* amorphous In-Ga oxide (In:Ga = 1:5), Ga atom (neighbours O at 1.96, 2.02, 2.04, 2.06 and 2.23 Å; H at 1.61 Å; nearest metal Ga at 2.99 Å; 1.61 Å from the defect) at interstitial H (charge -1; as H on metal; nearest metals Ga at 1.6 Å, Ga at 2.6 Å, Ga at 3.1 Å, Ga at 3.2 Å and Ga at 3.3 Å): HSE06 ΔSCF on r2SCAN geometries (remark: not checked against measurements; a learned potential made the glass; usually not the lowest form at this charge; without the cell's charged background, about 0.2 eV higher per unit of positive charge) EB(Ga 2p) − ⟨EB(Ga 2p, defect-free film)⟩ -0.49 eV
* Ta vacancy on Al/Ta-terminated D022 Al3Ta(112), bulk-terminated surface: DFT-PBEsol (remark: the same calculation in r2SCAN missed its lab check on pure metals' adatoms) Em (∥ [11-1]) 5.80 eV
* cubic ZrO2 (111) slab model (space group P-43m, 5 cation layers, no substrate), 1 HF(ads) per side per cell, cell area 45 Å²: r2SCAN+rVV10 (remark: not checked against measurements; the film left that phase as it relaxed, and what it became depends on the search) d_1,2 (cation layers numbered from the surface, mean of both surfaces) 2.950 Å, d_2,3 (cation layers numbered from the surface, mean of both surfaces) 2.971 Å
* gas-phase reaction Ga(NMe2)3 + H2O → Ga(NMe2)2(OH) + HNMe2: r2SCAN-D4//PBE0-D3(BJ) (remark: not checked against measurements; the saddle lies below the separated products; the reactants first form a complex; the barrier from the reactants' complex may be much higher) single-step enthalpy of the transition state relative to separated reactants at 298 K -31.0 kJ mol⁻¹